DFT results

exchange reaction NbF5(g) + AlH3(g) → NbHF4(g) + AlH2F(g) by PBE0-D3(BJ)//ωB97X-D3(BJ) (remark: not checked against measurements) -> ΔHTS (298 K, singlet, step 2 of 2, vs. separated reactants) -82.8 kJ mol⁻¹